First-principles data

Compound & Space group & measured & Method & Remark & Result \\
\hline
Hf$_3$PdO$_8$ & P1, triclinic & - & r²SCAN & - & mass per unit volume 9.36 g/cm3; formation energy with respect to competing phases 62 meV/atom; cohesion energy 6.73 eV/atom \\
hexagonal Ti$_2$InN(0001) on top of rhombohedral KLaTe$_2$(0001) & - & - & r2SCAN+rVV10 with HSE06 band edges & this method failed a lab check: a barrier's change between two metals on one substrate & barrier height Φ$_{Bn}$ 2.02 eV; barrier height Φ$_{Bp}$ -0.0588 eV \\
rutile SnO2 & P42/mnm & band gap 3.6 eV (n-type) & HSE06 & - & calculated electronic band gap 2.8 eV \\
Cmcm ZrSi(010) on Fm-3m SrO(100) & - & - & r2SCAN+rVV10 & - & smallest cross-interface atomic separation 2.97 Å; interface dipole potential step ΔV 1.75 eV \\
orthorhombic GdAlO$_3$(001) on rhombohedral LaAlO$_3$(11$\bar{2}$0) & - & - & r2SCAN+rVV10 & - & ideal work of separation 4.02 J/m^2; smallest cross-interface atomic separation 1.87 Å; interface dipole potential step ΔV 0.111 eV \\
Pm-3m ScAl3(110) on F-43m BeS(110) & - & - & r2SCAN+rVV10 & this method failed a lab check: work of separation & ideal work of separation 0.874 J/m^2 \\
trigonal Sc$_2$C(01$\bar{1}$1) on top of hexagonal GaN(10$\bar{1}$0) & - & - & r2SCAN+rVV10 with HSE06 band edges & this method failed a lab check: a barrier's change between two metals on one substrate & barrier height Φ$_{Bn}$ 0.710 eV; barrier height Φ$_{Bp}$ 2.49 eV \\
tetragonal TiH$_2$(101) on top of cubic AlP(110) & - & - & r2SCAN+rVV10 with HSE06 band edges & this method failed a lab check: a barrier's change between two metals on one substrate & barrier height Φ$_{Bn}$ 0.387 eV; barrier height Φ$_{Bp}$ 1.88 eV \\
chalcopyrite AgInTe$_2$(001) with a tetragonal ZnF$_2$(110) overlayer, lattice match 2 & - & - & r2SCAN+rVV10 with HSE06 band edges & - & hole barrier from ZnF$_2$ into AgInTe$_2$ -4.21 eV; electron barrier from AgInTe$_2$ into ZnF$_2$ 1.15 eV \\
RuHf$_6$Sb$_2$ & P$\bar{6}$2m, hexagonal & - & r²SCAN & - & volume 21 Å³/atom \\
P41212 SiO2(101) on P-3m1 SnS2(0001) & - & - & r2SCAN+rVV10 & - & ideal work of separation 0.875 J/m^2; smallest cross-interface atomic separation 1.62 Å; interface dipole potential step ΔV 1.86 eV \\
InAuTi$_6$ & Pm$\bar{3}$, cubic & - & r²SCAN & - & magnetic moment per atom 0.0 μ_B/atom \\
cubic ZrC(100) on body-centered cubic Li(100) & - & - & r2SCAN+rVV10 & - & ideal work of separation 1.59 J/m^2; smallest cross-interface atomic separation 2.06 Å; ΔΦ (ZrC relative to Li) 1.04 eV \\
junction between Ga$_{0.5}$In$_{0.5}$As and In$_{0.1875}$Al$_{0.75}$Ga$_{0.0625}$As$_{0.6875}$Sb$_{0.3125}$ on InP(001) & - & - & HSE06 + spin-orbit coupling & - & electron barrier from Ga0.5In0.5As into In0.1875Al0.75Ga0.0625As0.6875Sb0.3125 0.946 eV; hole barrier from Ga0.5In0.5As into In0.1875Al0.75Ga0.0625As0.6875Sb0.3125 0.0173 eV; calculated band gap of Ga0.5In0.5As 0.652 eV; calculated band gap of In$_{0.1875}$Al$_{0.75}$Ga$_{0.0625}$As$_{0.6875}$Sb$_{0.3125}$ 1.61 eV \\
orthorhombic BaCl$_2$(001) on M-GdNbO$_4$(010) & - & - & r2SCAN+rVV10 & - & ideal work of separation 0.440 J/m^2; smallest cross-interface atomic separation 2.70 Å; interface dipole potential step ΔV -0.398 eV \\
Pt$_2$YO$_4$ & I4$_1$/a, tetragonal & - & r²SCAN & - & bulk modulus B$_0$ 182 GPa \\
amorphous SrO on 4H-SiC & - & - & r²SCAN & a learned potential made the glass & dielectric layer mass density 4.12 g/cm3; high-frequency dielectric constant of the insulator 3.25 \\
junction between In$_{0.5}$Al$_{0.125}$Ga$_{0.375}$As and Al$_{0.375}$In$_{0.625}$P on InP(001) & - & - & HSE06 + spin-orbit coupling & - & electron barrier from In0.5Al0.125Ga0.375As into Al0.375In0.625P 0.682 eV; hole barrier from In0.5Al0.125Ga0.375As into Al0.375In0.625P 0.431 eV; calculated band gap of In$_{0.5}$Al$_{0.125}$Ga$_{0.375}$As 0.825 eV; calculated band gap of Al0.375In0.625P 1.94 eV \\
Fm-3m SrSe(100) on I4/mmm Ca4P2O(001) & - & - & r2SCAN+rVV10 & - & ideal work of separation 1.27 J/m^2; smallest cross-interface atomic separation 2.84 Å; interface dipole potential step ΔV 0.135 eV \\
Fm-3m SrF2(110) on F-43m CdS(110) & - & - & r2SCAN+rVV10 with HSE06 band edges & - & hole barrier from SrF$_2$ into CdS -3.56 eV; electron barrier from CdS into SrF$_2$ 3.40 eV \\
iodine in copper & - & - & r²SCAN & - & solute-free stacking fault energy 51.1 mJ/m²; solute relaxation volume 16.4 Å^3 \\
WC-type ZrTe(10$\bar{1}$1) surface & - & - & r²SCAN & - & surface energy γ 1.1 J/m^2 \\
face-centered cubic Au(110) on cubic BaSnO$_3$(110), lattice match 2 & - & - & r2SCAN+rVV10 & this method failed a lab check: work of separation & ideal work of separation 1.29 J/m^2 \\
cubic LaPt$_2$(110) on cubic ZnAl$_2$O$_4$(110) & - & - & r2SCAN+rVV10 & this method failed a lab check: work of separation & ideal work of separation 2.13 J/m^2 \\